Computed values

* zirconium in place of an titanium atom in amorphous TiSi, site-averaged: r2SCAN (remark: not checked against measurements; a learned potential made the glass) substitution energy relative to bulk Zr and bulk Ti -0.09 eV
* ZnF$_{2}$(110) facet, ligand transfer F* + AlCl(CH3)2 → CH3* + AlFCl(CH3), which hands CH3 to a top Zn atom (originally bonded to 5 F), 1.65 nm² surface cell: ωB97M-V//r²SCAN+rVV10 (remark: not checked against measurements) energy of the lowest-energy bound state located relative to the separated reactants -2.54 eV, reaction energy from the most strongly bound state found to the separated products 2.91 eV
* zircon (ZrSiO$_{4}$), substitutional nitrogen on the oxygen site, charge +2, spin 1/2, about C1 symmetry, nucleus: O with 1 N at 1.40 Å, 1 Si at 1.78 Å and 2 Zr at 2.45 to 2.53 Å, 1.4 Å from the atom with the most spin: DD-PBE0 on HSE06 geometries (remark: a lower, rearranged state exists) isotropic hyperfine parameter a for ¹⁷O -16.9 MHz, anisotropic part b of the ¹⁷O hyperfine interaction (A∥ = a$_{iso}$ + 2b) -15.2 MHz, ¹⁷O NQCC -12.8 MHz, ∫(ρ↑ − ρ↓) dV over the atom's Voronoi cell 0.073 electrons
* amorphous 3:2:1 indium-gallium-zinc oxide, O atom (bonded to 2 In and 1 Ga; 3.35 Å from the defect) at an O vacancy (charge +2; the missing O was bonded to 2 In and 1 Ga; nearest metals Ga at 2.3 Å, In at 2.5 Å, In at 2.6 Å, Zn at 2.9 Å and In at 3.1 Å): r2SCAN (remark: such values missed their lab check; a learned potential made the glass) ¹⁷O quadrupolar coupling constant C_Q 5.69 MHz, quadrupolar asymmetry parameter η$_{Q}$ 0.69
* amorphous 1:2:1 indium-gallium-zinc oxide, O atom (bonded to 1 In and 2 Ga; 3.22 Å from the defect) at interstitial H (charge -1; as a hydroxyl; nearest metals Ga at 2.3 Å, Ga at 2.4 Å, In at 2.5 Å, Ga at 2.6 Å and In at 2.9 Å): HSE06 on r²SCAN geometries (remark: such values missed their lab check; a learned potential made the glass; metals trap two of the electrons, and in HSE06 such forms are almost never as stable as charge +1; includes a lasting rearrangement of the glass) ¹⁷O quadrupolar coupling constant C_Q 6.22 MHz
* added helium atom in amorphous WSi$_{2}$, in one cell, at the most stable site, with nearby atoms Si 2.55, Si 2.64, Si 2.68, Si 2.69, Si 2.71, Si 2.73, Si 2.75, W 2.96, W 3.39, W 3.41, W 3.44, W 3.45, W 3.55, W 3.61, W 3.76 Å away, without zero-point energy: PBEsol on rescaled r²SCAN geometries (remark: not checked against measurements; a most stable site has a host atom moved to another place, and a lower one may have been missed; a learned potential made the glass) insertion energy at the most favourable site per atom, with respect to He gas 1.08 eV
* Si(111):H (1 H per top Si), etch step H2O2(g) → H2O (near the surface, with no covalent bond to it) + O (on a further Si), with the surface's Si-Si parted, and Si-H formed (the first reaction of H2O2 near the Si-Si back bond of (*Si)3Si(OH)), 1.15 nm² surface cell: r²SCAN+rVV10 transition-state shift in the cell's outward dipole moment, referenced to the surface before the step -0.18 e Å, change in surface-normal dipole per cell with products adsorbed vs. the pre-reaction surface (outward positive) -0.29 e Å
* cubic aluminum arsenide in F$\bar{4}$3m, Al primary knock-on atom (PKA), 144-atom simulation box at 0 K, individual trajectory at recoil energy 17.2 eV, 4 bonded As neighbours, impulse along [1 1 0.17] at 28° to the direction towards one of them, Al atom 4.0 Å forward along the recoil axis and 0.5 Å off it: PBEsol on r²SCAN geometries (remark: not checked against measurements) maximum potential energy along the trajectory relative to the perfect crystal 11.40 eV
* wurtzite AlN carrying Ti on the cation sublattice at 2.08% site occupancy and C on the anion sublattice at 2.08% site occupancy, stress-free, one Al$_{47}$TiCN$_{47}$ SQS, homogeneous ferroelectric reversal along the path through the layered-hexagonal nonpolar reference: r²SCAN+rVV10 (remark: not checked against measurements) switching barrier E$_{b}$ 214.8 meV per formula unit, energy difference between the reversed and initial states at fixed dopant positions 8.0 meV per formula unit, c-axis spontaneous polarization, half the polarization change on switching 134.0 μC/cm2
* α-cristobalite SiO2(101) with 4.9 single silanols per nm², intact adsorbed HfCp2Cl2, coverage 0.61 per nm²: r²SCAN on r²SCAN+rVV10 geometries adsorbate-induced vacuum level shift relative to the adsorbate-free surface -0.25 eV
* the aqueous conversion of [Ge(H2PO4)(H2O)3]⁺ (seesaw, singlet, ligand bound by 1 phosphoryl O, protonated at phosphoryl O ×2) to [Ge(H3PO4)(OH)(H2O)]⁺ (trigonal pyramidal, singlet, ligand bound by 1 phosphoryl O, protonated at phosphoryl O ×3), balanced by liquid water; ligand, in any protonation state: phosphate: PBE0-D3(BJ)/SMD//B3LYP-D4 with no outer waters (remark: not checked against measurements) standard Gibbs energy change at 25 °C -5.0 kJ mol⁻¹
* tetragonal InAlP$_{2}$ in P$\bar{4}$m2, substitutional gallium on the aluminum site, at the chemical-potential limit giving the lowest formation energy, Δμ(Ga) = -0.29 eV, Δμ(Al) = -0.74 eV (elemental references): r²SCAN with HSE06 band edges (remark: not checked against measurements) defect formation energy ΔH$_{D}$,q (q = 0, E$_{F}$ = E$_{V}$) 0.06 eV, defect formation energy at mid-gap 0.06 eV
* α-aluminium oxide, tantalum interstitial defect, N↑ − N↓ equivalent to 2 μB at q = +1 and 1 μB at q = 0: HSE06 mass-weighted lattice relaxation ΔQ between the +1 and 0 charge states 4.61 amu^½ Å, maximum atomic displacement between charge states +1 and 0 0.55 Å
* a regular Al-Sn bond near the interface of amorphous Al2O3 on SnO(001), 0.7 Å into the SnO from interface 1, total charge 0, reaction: Al-Sn + HF → Al-F + H-Sn: HISS + transition-state theory with a kT/h prefactor (remark: one path at one site in one model; may include a change elsewhere in the stack; more than one step, with one saddle converged; the end differs between HSE06 and r2SCAN; not checked against measurements) decadic logarithm of the ZPVE-corrected rate constant of the reverse reaction in s⁻¹ at 125 °C -13.0, decadic logarithm of the ZPVE-corrected rate constant of the reverse reaction in s⁻¹ at 400 °C -2.2
* rhombohedral perovskite lanthanum aluminum oxide, complex formed by an aluminum vacancy and substitutional silicon on the aluminum site, charge -2, atom: O with 1 Si at 1.71 Å and 4 La at 2.46 to 2.72 Å, 1.7 Å from the defect: r²SCAN ΔSCF (remark: such values missed their lab check) O 1s core-level shift relative to the perfect crystal -0.42 eV, initial-state contribution to the O 1s core-level shift relative to the perfect crystal -0.39 eV, final-state term of the O 1s CLS (referenced to the defect-free bulk) -0.03 eV
* SiBrCH3* dissociation to SiCH3* + Br* at the (110) surface of molybdenum: rev-vdW-DF2 (remark: this method missed its lab check; the saddle is mainly another motion than the bond's breaking) reaction barrier measured from the adsorbed reactant 0.05 eV
* trigonal Ni$_{2}$Al$_{3}$ in P$\bar{3}$m1, $\mathrm{Br_{i}}$ migration, Br on the Ni site with that Ni atom displaced, slowest direction, along [001]: r²SCAN+rVV10 + harmonic transition-state theory on rescaled r²SCAN geometries and vibrations (remark: not checked against measurements; the lowest interstitial has a host atom off its site, which may take a high barrier to reach; one saddle of the network is mostly a move of host atoms, with an assumed prefactor; most of the impurity would be trapped at vacancies, so a measured diffusivity would be lower; reaching this path from the most stable site may cost more) log₁₀ D (D in m²/s) at 100 °C -44.2, log₁₀ D (D in m²/s) at 400 °C -27.1, log₁₀ D (D in m²/s) at 800 °C -19.2, effective activation energy of diffusivity, −k$_{B}$ d(ln D)/d(1/T), at 400 °C 2.84 eV, log10 D$_{0}$ (D$_{0}$ in m²/s, T = 400 °C) -5.9
* Si$_{0.5}$Ge$_{0.5}$(100)-(2×1) with its dimer atoms each bearing one F, etch step (*Si)GeF3 + F(g) → *Si• + GeF4(g) (F• breaking the last Ge-Si back bond, from the Ge side; once the site has reacted with 2 F2), at a site where one Ge atom starts bonded to F at 1.70, F at 1.75, F at 1.75, F at 2.28, Si at 2.37 Å, 1.22 nm² cell: rev-vdW-DF2//r²SCAN+rVV10 (remark: not checked against measurements; one random arrangement of the alloy) ΔE$_{r}$ from isolated reactants to desorbed products -2.95 eV
* amorphous Ga2O3, H atom (neighbours Ga at 1.58 Å (which has 3 O), Ga at 1.73 Å (5 O); nearest O at 2.46 and 2.48 Å) at an O vacancy with one H 3.4 Å away (charge 0; as H on metal; the missing O was bonded to 3 Ga; the metals nearest to the vacant site are Ga at 2.2 Å, Ga at 2.4 Å, Ga at 2.6 Å, Ga at 3.1 Å and Ga at 3.3 Å): HSE06 on r²SCAN geometries (remark: a learned potential made the glass; this form is never the stable one in HSE06) site-projected s spin magnetisation (PAW sphere) 0.002 electrons
* the reaction SiHCl3* → SiHCl2* + Cl* on Ni-terminated δ-Ni2Si(100) (axes b < a < c) precovered with 2.9 PF3 per nm², 1.05 nm² cell: optB88-vdW//rev-vdW-DF2 (remark: the same calculation in rev-vdW-DF2 missed its lab check on clean surfaces' barriers; the layer rearranges into a higher form than its reference, and a lower one may exist; an adsorbed state may be short-lived; it may split as it lands) reaction barrier measured from the adsorbed reactant 0.44 eV
* CH$_{3}$CH$_{2}$OH on Ru(0001) in the presence of preadsorbed acac (2.5 ligands/nm²), 1.59 nm² cell, acac: acetylacetonate: rev-vdW-DF2 (remark: this method missed its lab check on clean surfaces) E$_{ad}$ (negative = bound) -0.88 eV
* wurtzite GaN in P63mc, As on N's site next to Mn on Ga's site, charge -1, spin 5/2, about C3v symmetry: r²SCAN on HSE06 geometries total arsenic spin population 0.06 electrons, total gallium spin population 0.18 electrons, total manganese spin population 4.35 electrons, total nitrogen spin population 0.41 electrons
* bare TiSi$_{2}$ (001) substrate (C54 phase), Cl atom (in Cl3W; bonded to W, and to Ti of the surface; one of 2 alike) of reacted WCl6 (split into Cl3W (on Si and Ti) and 3 × Cl (on Ti)), surface concentration Γ = 0.64 nm⁻²: r²SCAN+rVV10 (remark: the thin slab distorts; the surface is metastable, as it has a lower form; other products may be lower) bonded Cl–W distance 2.40 Å, adsorbate–surface Cl–Ti bond length 2.38 Å, height above the topmost non-hydrogen atom of the adsorbate-free surface 2.4 Å
* gaseous SnCl2(NCMe), name: (acetonitrile)dichlorotin: binary-encounter-Bethe (BEB) theory on G0W0 levels//ωB97X-D3(BJ) (remark: not checked against measurements) total ionisation cross section σ$_{ion}$ for 10 eV electrons 0.0751 Å², total ionisation cross section σ$_{ion}$ for 12 eV electrons 0.847 Å², total ionisation cross section σ$_{ion}$ for 15 eV electrons 3.28 Å², total ionisation cross section σ$_{ion}$ for 20 eV electrons 7.49 Å², total ionisation cross section σ$_{ion}$ for 30 eV electrons 13.1 Å², total ionisation cross section σ$_{ion}$ for 50 eV electrons 17.2 Å²
* W(CO)$_{6}$ adsorbed on bare bixbyite-structured Y$_{2}$O$_{3}$(111), associative (non-dissociative) adsorption at 0.52 nm⁻²: r²SCAN+rVV10 shortest adsorbate–surface O–Y distance 2.37 Å, shortest adsorbate–surface C–O distance 1.35 Å, largest Δd(W-C) on adsorption 0.203 Å, largest Δd(C-O) on adsorption 0.110 Å
* amorphous oxide of In and Zn in the atomic ratio 1:1, O atom (bonded to 3 In and 1 Zn; 3.12 Å from the defect) at an O vacancy (charge 0; the missing O was bonded to 2 In and 2 Zn; nearest metals In at 1.7 Å, In at 2.0 Å, Zn at 2.1 Å, Zn at 2.5 Å and In at 3.6 Å): r2SCAN (remark: not checked against measurements; a learned potential made the glass; with the core hole its sign may differ) ΔE$_{B}$(O 1s, initial state) with respect to the pristine-film O average 0.14 eV, initial-state contribution to the O 1s binding energy shift, referenced to the same atom with no defect present 0.06 eV
* amorphous 1:1:4 indium-gallium-zinc oxide, O atom (bonded to 4 Zn at 1.90 to 2.09 Å), quenched structure 5, no defects: r²SCAN with semicore states (remark: such values missed their lab check; a learned potential made the glass) ¹⁷O quadrupolar coupling constant C_Q -2.27 MHz
* F-doped 2H-WSe$_{2}$ (P63/mmc) with 1% of Se sites substituted (3.2×10²⁰ cm⁻³), bulk vdW solid, neutral dopant array, undoped-host lattice parameters from r2SCAN+rVV10, site point group m, SOC off: r²SCAN on r²SCAN+rVV10 geometries (remark: not checked against measurements; another form is close in energy, and other methods may prefer it) E$_{V}$(doped) − E$_{V}$(undoped) with the host cores aligned -0.001 eV, unfolded weight at the valence band edge E$_{v}$ 99 %, VBM weight on F 0.1 %, spin splitting at the top of the valence band (E$_{minority}$ − E$_{majority}$) 0.008 eV, conduction-band shift ΔE$_{c}$ relative to the undoped crystal, aligned at the host cores 0.002 eV, fraction of spectral weight preserved at the conduction band edge 94 %
* Ti(0001) with 0.8 Br per nm² on its terrace, etch step *TiBr + *Br → TiBr2(g) (the Ti is an adatom, and takes Br from the terrace), 1.19 nm² cell: rev-vdW-DF2//r²SCAN+rVV10 (remark: not checked against measurements; a higher saddle may lie on the way; a lower path may exist; its electronic state is in doubt; other bonds change too; r2SCAN+rVV10's magnetism here may be an artefact) activation energy 0.18 eV, transition-state energy relative to the adsorbed products 0.11 eV
* baddeleyite (zirconium oxide), complex formed by substitutional lanthanum on the zirconium site and substitutional aluminum on the zirconium site, charge -1, spin 1/2, about C1 symmetry, nucleus: La with 7 O at 2.24 to 2.52 Å, part of the defect, 2.5 Å from the atom with the most spin: r²SCAN on HSE06 geometries (remark: this charge is never the stable one) ∫(ρ↑ − ρ↓) dV over the atom's Voronoi cell 0.014 electrons
* Mn in place of Mo at the MoSi$_{2}$(110) (tetragonal) / TaN(0001) (WC-type, Ta-terminated) coincidence interface, area per solute 0.71 nm², supercell with 4:9 surface cells, rotation angle 0.1°, in-plane strains in TaN of 2.8% and 2.5%: r2SCAN (remark: not checked against measurements; an idealized interface, with no sites tried inside the TaN; the host has moments that may be an artifact; the conductor would break within itself first) energy change on moving a substitutional solute atom from bulk MoSi$_{2}$ to the TaN fracture surface 0.07 eV
* O vacancy with added H and F near the interface of nitrided SiO2 on the polar faces of 4H-SiC, depth 0.9 Å in the nitrided amorphous SiO$_{2}$ from interface 1 with the Si-face (0001) 4H-SiC: HSE06 (remark: one site in one model; one charge is only metastable; this method missed its lab check) ε(+1/0) − E$_{VBM}$, 4H-SiC -0.38 eV